Calculated properties

compound, space group, functional, result
CuInTiZr, P4mm, r2SCAN, shortest Ti–Cu bond length 2.63 Å; shortest Zr–Cu bond length 2.85 Å; shortest Ti–In bond length 2.99 Å
Ag4Ba, Fmmm, r2SCAN, nearest-neighbour Ag–Ag distance 2.71 Å; shortest Ba–Ag bond length 3.60 Å
C8H14O12Sr2, P21/c, r2SCAN+rVV10, shortest H–O bond length 0.97 Å; shortest H–C bond length 1.09 Å; shortest C–O bond length 1.26 Å; shortest Sr–O bond length 2.53 Å
CoF8K6, R-3m, r2SCAN+U, shortest Co–F bond length 2.09 Å; shortest K–F bond length 2.60 Å
ZnIn2SnF6, R-3, r2SCAN, shortest Zn–F bond length 2.04 Å; shortest In–F bond length 2.35 Å; shortest Sn–F bond length 2.53 Å
AuCu2Pd5, I4/mmm, r2SCAN, shortest Cu–Au bond length 2.72 Å; shortest Pd–Cu bond length 2.72 Å; nearest-neighbour Pd–Pd distance 2.72 Å
Cs2CeAg2S4, C2/m, r2SCAN+rVV10, shortest Ag–S bond length 2.52 Å; shortest Ce–S bond length 2.75 Å; shortest Cs–S bond length 3.50 Å
Ge5Y2, Pmmn, r2SCAN, nearest-neighbour Ge–Ge distance 2.47 Å; shortest Y–Ge bond length 2.96 Å
Br2CoF2Rb2, C2/m, r2SCAN+U+rVV10, shortest Co–F bond length 1.92 Å; shortest Rb–F bond length 2.69 Å; shortest Co–Br bond length 2.73 Å
Pd9SbSn2, P4/mmm, r2SCAN, shortest Pd–Sn bond length 2.82 Å; nearest-neighbour Pd–Pd distance 2.83 Å; shortest Pd–Sb bond length 2.83 Å
Br8Mn3Tl2, C2/m, r2SCAN+U+rVV10, shortest Mn–Br bond length 2.65 Å; shortest Tl–Br bond length 3.22 Å
CdCeK2O4, P2/m, r2SCAN, shortest Ce–O bond length 2.22 Å; shortest Cd–O bond length 2.38 Å; shortest K–O bond length 2.66 Å
PaPt2Zn, R-3m, r2SCAN, shortest Pt–Zn bond length 2.62 Å; shortest Pa–Pt bond length 2.92 Å
CaCl6ErIn, P-31c, r2SCAN+rVV10, shortest Er–Cl bond length 2.61 Å; shortest Ca–Cl bond length 2.73 Å; shortest In–Cl bond length 3.14 Å
NaScNp2O8, Cmmm, r2SCAN, shortest Np–O bond length 1.93 Å; shortest Sc–O bond length 2.12 Å; shortest Na–O bond length 2.24 Å
LaPt6Ge3Si, P-6m2, r2SCAN, shortest Pt–Ge bond length 2.47 Å; shortest Pt–Si bond length 2.48 Å; shortest La–Ge bond length 3.15 Å
BBr5La4, C2/m, r2SCAN+rVV10, shortest La–B bond length 2.69 Å; shortest La–Br bond length 3.03 Å
Li3Ni3O3F5, Cm, r2SCAN+U, shortest Ni–O bond length 1.85 Å; shortest Li–F bond length 1.86 Å
NaAgIrCl6, P-31c, r2SCAN, shortest Ir–Cl bond length 2.34 Å; shortest Na–Cl bond length 2.70 Å; shortest Ag–Cl bond length 2.73 Å
CuF6Li, C2/c, r2SCAN, shortest Cu–F bond length 1.76 Å; shortest Li–F bond length 1.98 Å
GeZn2, Fm-3m, r2SCAN, shortest Zn–Ge bond length 2.58 Å
Br2Cl2CuK2, Fmmm, r2SCAN+rVV10, shortest Cu–Cl bond length 2.25 Å; shortest Cu–Br bond length 2.45 Å; shortest K–Cl bond length 3.16 Å
GeS, P4/m, r2SCAN+rVV10, shortest Ge–S bond length 2.36 Å
Ce3LiNa2S6, C2/m, r2SCAN, shortest Ce–S bond length 2.85 Å; shortest Li–S bond length 2.90 Å; shortest Na–S bond length 2.94 Å
Tl2NiPu3O12, P-1, r2SCAN+U, shortest Pu–O bond length 1.83 Å; shortest Ni–O bond length 2.00 Å; shortest Tl–O bond length 2.72 Å
Ba2IrZn2, C2/m, r2SCAN, shortest Ir–Zn bond length 2.46 Å; shortest Ba–Ir bond length 3.21 Å
InNa4Pu3S8, R-3m, r2SCAN, shortest In–S bond length 2.70 Å; shortest Pu–S bond length 2.79 Å; shortest Na–S bond length 2.91 Å
monoclinic Cl6K2Te, -, r2SCAN+rVV10, shortest Te–Cl bond length 2.55 Å; shortest K–Cl bond length 3.14 Å
LaCm3O4Br4, Amm2, r2SCAN+rVV10, Cm–O nearest-neighbor distance 2.30 Å; shortest La–O bond length 2.36 Å; Cm–Br nearest-neighbor distance 3.19 Å
Ba4Br2GeSe, P2/m, r2SCAN+rVV10, shortest Ba–Ge bond length 3.19 Å; shortest Ba–Se bond length 3.29 Å; shortest Ba–Br bond length 3.44 Å
AsHfSbTi, P-6m2, r2SCAN, shortest Ti–As bond length 2.56 Å; shortest Hf–As bond length 2.65 Å; shortest Ti–Sb bond length 2.84 Å; shortest Hf–Sb bond length 2.91 Å
Ba3CaZn8, P3m1, r2SCAN, nearest-neighbour Zn–Zn distance 2.63 Å; shortest Ca–Zn bond length 3.20 Å; shortest Ba–Zn bond length 3.30 Å